Crystal; Space group; Method; Remark; Enthalpy of formation [eV/atom]
rhombohedral Bi3ScSe3Te3; R3m, No. 160; PET-MAD-S 1.6+D3(BJ) (machine-learned potential); -; -0.65
orthorhombic O4SnSr2; Pbam, No. 55; PBEsol+D3; -; -2.64
tetragonal ordered RuNiGe0.5Si0.5; P4mm, No. 99; DFT (PBEsol); -; -0.29
Sr2Ir2Zn3Cd; Pm; DFT (PBEsol); -; -0.17
tetragonal AgBHg2Se4; I-4, No. 82; rVV10; doubtful: it includes the strain energy of another functional's geometry; -0.05
tetragonal MoTi2Zn; P4/mmm, No. 123; PET-OMat-S (machine-learned potential); -; -0.21
tetragonal CGe2; I4_1/amd, No. 141; DFT (PBEsol); -; 0.59
orthorhombic IrSiY2; Amm2, No. 38; hybrid DFT (HSE06); -; -0.97
tetragonal ClLuO4Sb2; P4/mmm, No. 123; PBEsol+D3; doubtful: it includes the strain energy of another functional's geometry; -2.13
cubic Ba2LuO6Sb; Fm-3m, No. 225; DFT (r2SCAN); -; -2.96
rhombohedral ClF6K; R-3, No. 148; DFT (r2SCAN); -; -1.27
hexagonal C3MoTiW; P-6, No. 174; DFT (PBEsol); -; -0.17